Simulation summary

[PBE] HfZr2N3 in I4/mmm, C substituting for N (next to 4 Hf and 2 Zr), 16.7% C: density of states within about 0.4 eV of the Fermi level = 0.295 states/eV per atom
[PBEsol] SnSi3C2Ge2 in Pm, P substituting for C (next to 3 Si and 1 Sn), 12.5% P: density of states within about 0.4 eV of the Fermi level = 0.114 states/eV per atom
[PBE] SiC in Pmm2, No. 25, substitutional gallium on the carbon site (next to 4 C), under +2.4% of biaxial strain in the (010) plane, 1 in 16: density of states within about 0.4 eV of the Fermi level = 0.102 states/eV per atom
[BLYP] MoWB in P3m1, No. 156, neutral native boron interstitial, 27-atom cell: density of states within about 0.4 eV of the Fermi level = 0.424 states/eV per atom